First-principles data

non-crystalline Si0.4N0.4O0.2, As atom occupying a Si site, ⟨…⟩ over sites | HSE06 (remark: this method missed its lab check in oxides; a learned potential made the glass; only 2 of 6 sites gave a value) | vertical defect level above Ev, charge state -1 to 0 0.86 eV | vertical (Franck–Condon) -1 → 0 transition level below the CBM 3.84 eV
non-crystalline Si–N (42.9 at.% Si and 57.1 at.% N), Cu atom occupying a Si site, ⟨…⟩ over sites | HSE06 (remark: this method missed its lab check in oxides; a learned potential made the glass; only 1 of 6 sites gave a value) | vertical defect level above Ev, charge state -1 to 0 0.39 eV | vertical (Franck–Condon) -1 → 0 transition level below the CBM 3.75 eV